Crystal & Case & Theory & Remark & Result \\
\hline
an In dangling bond (backed by two P and one O) with added OH near the interface of Al2O3 on In-terminated InP(001) & 0.4 Å into the InP from interface 1, the upper cation-terminated (001) face of InP against Al2O3 & r2SCAN meta-GGA & one site in one model; the passivant also bonds to other atoms; this method missed its lab check & bond length O-H (q = 0) 0.968 Å; harmonic wavenumber of the O-H stretching vibration for charge state 0 3695 1/cm; anharmonic ν(O-H), q = 0 3510 1/cm; harmonic vibrational frequency of the O-D stretch, charge 0 2690 1/cm; O-D stretch frequency including anharmonicity, defect charge 0 2591 1/cm \\
an O vacancy with added H near the interface of amorphous SiO2 on amorphous InGaZnO4 & 0.1 Å into the amorphous SiO2 from interface 2 & r2SCAN meta-GGA & one site in one model; the passivant doesn't stay bonded at the defect; its depth differs with its charge; this method missed its lab check & bond length O-H (q = +3) 0.982 Å; harmonic wavenumber of the O-H stretching vibration for charge state +3 3405 1/cm; anharmonic ν(O-H), q = +3 3125 1/cm; harmonic vibrational frequency of the O-D stretch, charge +3 2479 1/cm; O-D stretch frequency including anharmonicity, defect charge +3 2332 1/cm \\
SiO$_{2}$ on (110)-oriented Si & Si dangling bond (backed by three Si, a centre of the Pb family) with added OH near the interface, 0.8 Å into the Si from interface 2 & r2SCAN meta-GGA & one site in one model; this method missed its lab check & bond length O-H (q = 0) 0.967 Å; harmonic wavenumber of the O-H stretching vibration for charge state 0 3671 1/cm; anharmonic ν(O-H), q = 0 3446 1/cm; harmonic vibrational frequency of the O-D stretch, charge 0 2672 1/cm; O-D stretch frequency including anharmonicity, defect charge 0 2553 1/cm \\
O dangling bond (backed by one Si) with added OH near the interface of SiO2 on the polar faces of 4H-SiC & 3.3 Å into the amorphous SiO2 from interface 1, the Si face, (0001), of 4H-SiC against SiO2 & r2SCAN meta-GGA & one site in one model; this method missed its lab check & bond length O-H (q = 0) 0.978 Å; harmonic wavenumber of the O-H stretching vibration for charge state 0 3512 1/cm; anharmonic ν(O-H), q = 0 3281 1/cm; harmonic vibrational frequency of the O-D stretch, charge 0 2557 1/cm; O-D stretch frequency including anharmonicity, defect charge 0 2434 1/cm \\